{"compound": "amine-functionalized monoclinic HfO2(001) bearing 3.8 bridging NH2 and 3.8 bridging OH groups per square nanometer", "system": "O atom (bonded to Mo; accepting an H bond from N; one of 2 alike) of intact adsorbed MoO2Cl2, adsorption density 0.95 nm⁻²", "method": "r2SCAN ΔSCF on r2SCAN+rVV10 geometries", "remark": "its lab check passed, but had no case like this; the surface is metastable, as it has a lower form", "O 1s binding energy (referenced to the vacuum level of the adsorbate-free surface, calibrated to one measured line) [eV]": 535.31, "oxygen 1s core-electron binding energy shift (ΔCEBE) from the same level in the substrate [eV]": 0.60, "initial-state component of the O 1s binding energy shift with respect to the substrate line [eV]": 0.92, "final-state (screening) contribution to the O 1s binding energy shift from the substrate line [eV]": -0.32}
{"compound": "clean (10-10) surface of AlN", "system": "O atom (in C5H2F5O2; bonded to C, and to Al of the surface; accepting an H bond from O) of reacted hexafluoroacetylacetone (enol) (split into C5H2F5O2 (on Al and N) and F (on Al)), adsorption density 1.08 nm⁻²", "method": "HSE06 ΔSCF on r2SCAN+rVV10 geometries", "remark": "its lab check passed, but had no case like this; other products may be lower", "O 1s binding energy (referenced to the vacuum level of the adsorbate-free surface, calibrated to one measured line) [eV]": 536.80}